Simulation summary

crystal & symmetry & method & calculated bandgap energy [eV] \\
\hline
ScNiP & Pnma & PBEsol+DMFT & 0.00 \\